DFT results

| Crystal | Space group | Functional | Remark | Conduction-band effective mass [m_e] |
|---|---|---|---|---|
| Sr₄PbTe₃Se₂ | Cm | r²SCAN+rVV10 | doubtful | 0.20 |
| Si3GeC6 | Cm | vdW-DF3-opt2 | - | 0.48 |
| Sr₂CuAgF₈ | Fmmm | DFT-HSE06 | - | 1.98 |
| KTlGeCl₆ | F4̄3m | DFT-PBEsol | - | 0.43 |